First-principles data

Compound & Symmetry & Case & experiment & Method & Result \\
\hline
cubic Ti₂FeOs & Fm3̄m, #225 & - & - & r2SCAN meta-GGA & mass density 10.30 g/cm³; crystal binding energy relative to isolated atoms 6.05 eV per atom; N(EF) 0.177 per eV per atom \\
trigonal Cs₂Ba₂V₃F₁₂ & P3̄m1, #164 & - & - & r2SCAN+U & calculated minimum direct energy gap 3.34 eV \\
defect stannite CdIn₂Te₄ & - & - & CdIn2Te4 (I-4): band gap 1.15 eV (293 K, indirect, unpolarized, optical absorption) & HSEsol & calculated bandgap 1.32 eV \\
orthorhombic KNiO₂ & Ima2, #46 & element: Ni & - & PBEsol+U+V & mean Hubbard parameter U from linear-response calculations 7.83 eV; linear-response inter-site V averaged over the ligands 1.68 eV; PBEsol+U+V d-orbital weight at the VBM 11 % \\
KBS2O8 & I-4 & - & - & HSE06 hybrid DFT & calculated minimum direct energy gap 8.25 eV \\
orthorhombic Th₂Rh₅B₄ & Fmmm, #69 & - & - & r2SCAN meta-GGA & formation energy per atom -0.72 eV per atom \\
orthorhombic HfNbIr₂Si₂ & Pmn2₁, #31 & - & - & r2SCAN meta-GGA & formation energy per atom -1.04 eV per atom \\
hexagonal KAuBi & P6₃/mmc, #194 & - & - & r2SCAN meta-GGA & formation energy per atom -0.33 eV per atom \\